Calculated properties

We ran GGA-PBEsol on a neutral Zn vacancy (3-fold site) in MgScZn3 (P21/m) (40-atom cell, from the pure elements) and found that its defect formation energy is 1.71 eV.

We ran r²SCAN on Ni substituting for Pt in PtAuAgZn (P4mm) (1 in 8) and found that its lattice constant a is 2.879 Å, its lattice constant c is 7.565 Å, its mean distance from the doped site to its 12 nearest neighbours is 2.735 Å and its change in volume per atom is -0.839 %.

When the Zr2Ni4GaSb(10-10) surface (P-3m1) (7.1 Å film) is calculated with GGA-PBEsol, the work function is 3.91 eV.

When Nb substituting for Zn in Cu2ZnGeTe4 (I-42m) (1 in 5) is calculated with r2SCAN+SOC, the theoretical gap between filled and empty levels is 0.000 eV.

We ran r²SCAN on a P dopant on a Se site in Cr2AuSe4 (Fd-3m) (6.25% P) and found that its density of states within about 0.4 eV of the Fermi level is 0.358 states/eV per atom, its spin polarisation near the Fermi level is 33.12 %, its net spin moment of the cell is 21.26 μB and its largest spin moment on one atom is 3.009 μB.

We ran HISS on the YScIn2N4(010) surface (P21/m) (6.6 Å film) and found that its theoretical band gap is 1.63 eV.

When a neutral Ga vacancy (site 1 of 2) in YSc2Ga3N6 (C2/m) (36-atom cell) is calculated with r²SCAN (remark: doubtful: the moment doesn't fit the electron count, so bands are partly filled on this k-mesh), the net spin moment of the cell is 2.755 μB and the largest spin moment on one atom is 0.379 μB.

We ran r²SCAN on a Ni dopant on a Cu site in Ti4Rh5Cu (P4/mmm) (1 in 4) and found that its density of states within about 0.4 eV of the Fermi level is 0.858 states/eV per atom.

We ran GGA-PBEsol on Li4Sr4Bi3Sb (I4mm) and found that its longitudinal speed of sound in a polycrystal is 3.388 km/s, its transverse speed of sound in a polycrystal is 2.043 km/s and its elastic Debye temperature is 221.2 K.

We ran LDA+SOC on a sheet of RhTeBr (P3m1) (4 layers) and found that its theoretical band gap is 0.00 eV.

When an In dopant on a Na site (site 1 of 2) in C14 Laves phase Na2Ba (1 in 24) is calculated with r²SCAN, the density of states within about 0.4 eV of the Fermi level is 0.776 states/eV per atom.

We ran PBEsol+SOC on the FePd3Cu(001) surface (Cmcm) (3.9 Å film) and found that its net moment is 0.87 μB per atom.

We ran PET-OMAD-S (machine-learned potential) on the Au3In5Sb(100) surface (Imm2) (9.3 Å film) and found that its surface energy is 0.62 J/m².

When Fe4CoGa (P4/mmm) is calculated with PET-OMat-S (machine-learned potential), the elastic constant C44 is 100.9 GPa, the Poisson's ratio (Hill average) is 0.285, the longitudinal speed of sound in a polycrystal is 5.218 km/s, the transverse speed of sound in a polycrystal is 2.859 km/s and the elastic Debye temperature is 416.8 K.

We ran r²SCAN on a Cs dopant on a Ba site in Ba2Se3 (Cmc21) (1 in 12) and found that its substitution energy is 2.83 eV.

When a neutral Pt vacancy (9-fold site) in LaPt3Sb (I4mm) (25-atom cell) is calculated with optPBE-vdW, the density of states within about 0.4 eV of the Fermi level is 0.584 states/eV per atom.

When the (010) surface of BaCu2Se2 (Pnma) (8.3 Å film) is calculated with GGA-PBEsol, the electron affinity is 2.88 eV.

When the Sc3MnNi2(110) surface (P4/mmm) (6.6 Å film) is calculated with GGA-PBEsol, the density of states within about 0.2 eV of the Fermi level is 0.983 states/eV per atom, the spin polarisation near the Fermi level is -24.11 % and the largest spin moment on one atom is 2.959 μB.

When the ordered Na0.5Li0.5TaS2(11-20) surface (P-3m1) (8.3 Å film) is calculated with r2SCAN+D3(BJ)-ATM, the theoretical smallest direct gap is 0.285 eV.

We ran SOGGA11 on a P dopant on a C site (site 2 of 3) in Hf4Zr3C3N4 (Cm) (1 in 9) and found that its density of states within about 0.4 eV of the Fermi level is 0.255 states/eV per atom.

When a neutral Ta interstitial in Ba2ScTaO6 (P4/mmm) (30-atom cell, from the pure elements) is calculated with SevenNet-l3i5 (machine-learned potential) (remark: doubtful: a label or description may not fit the structure that was computed), the defect formation energy is 6.55 eV.

We ran HSE06 on the L21 TiCu2Al(110) surface (4.2 Å film) and found that its theoretical band gap is 0.00 eV.

We ran r2SCAN+D3(BJ)-ATM on neutral antisite Se on the W sublattice (site 2 of 2) in TaW2MoSe8 (Cm) (24-atom cell) and found that its density of states within about 0.4 eV of the Fermi level is 0.203 states/eV per atom.

We ran GAM on Mo2Ga2C (P63/mmc) and found that its energy of formation is -0.04 eV per atom.